DFT (r2SCAN) run on a Si dangling bond (backed by two O and one Si) near the interface of SiO2 on Si(111), 1.4 Å into the amorphous SiO2 from interface 1, total charge 0, reaction: Si• + NH3 → Si-NH2 + H (remark: one path at one site in one model; the released atom ends up bonded, not free; an end point may not be fully relaxed; the path dips below its end; not checked against measurements) finished: reaction energy = -0.81 eV
DFT (r2SCAN) run on an O vacancy near the interface of amorphous SiO2 on amorphous InGaZnO4, 5.5 Å into the amorphous SiO2 from interface 1, total charge +1, reaction: among the atoms of Si-H-Si, a step that breaks O-Si and Si-H and forms In-O, O-H and Si-Si (remark: one path at one site in one model; not checked against measurements) finished: reaction energy = 1.53 eV
RPBE run on regular indium-oxygen bond near the interface of amorphous Al2O3 on amorphous InGaZnO4, 3.3 Å into the amorphous InGaZnO4 from interface 2, total charge 0, reaction: In-O + HF → In-F + H-O (remark: one path at one site in one model; the start was held apart, and is no minimum; the start is hardly a minimum; the path dips below its start; not checked against measurements) finished: reaction energy = -0.66 eV
RPBE run on dangling bond of C3≡Si• type near the SiO2/4H-SiC(11-20) interface, 0.8 Å into the 4H-SiC from interface 2, total charge 0, reaction: Si-H → bare Si + H in a nearby bond (remark: one path at one site in one model; the bonds that change differ from those named; an end point may not be fully relaxed; the path dips below its end; the same calculation in HSE06 missed its lab check) finished: reaction energy = 2.65 eV